First-principles data

The Cl interstitial in tetragonal barium metatitanate (space group P4mm) was studied in DD-RSH-CAM (remark: the perfect host is probably unstable at 0 K; the guest may have taken a host atom's site), where its nearest-neighbor Cl-Ti distance (charge state +1) equals 2.37 angstrom and its nearest-neighbor Cl-Ti distance (charge state -1) equals 2.42 angstrom.